Simulation summary

crystal & case & method & remark & segregation energy from a substitutional site in bulk TiSi2 (negative if bound) [eV] \\
\hline
Ru substituting for Ti at the (113) twin boundary in C54 TiSi2 & substituting on the most compressed Ti site, one solute atom per 0.72 nm², with a the shortest axis and c the longest & r2SCAN & not checked against measurements & 0.34 \\